| Formula | Case | Method | Remark | Result |
|---|---|---|---|---|
| dissociation of RuF2Cl⁻ into RuFCl and F⁻ in the gas phase | - | ωB97M-V//ωB97X-D3(BJ) | not checked against measurements | E_diss at 0 K 3.21 eV |
| 180° domain wall parallel to (10-10) in Zn0.917Be0.083O (wurtzite, P6_3mc) | zigzag IDB* wall, 1 random configuration, cell size 216 sites | r2SCAN on r2SCAN+rVV10 geometries | not checked against measurements | DW energy 171 mJ/m²; mean domain-wall motion barrier (rigid planar wall, one step) 246 mJ/m² |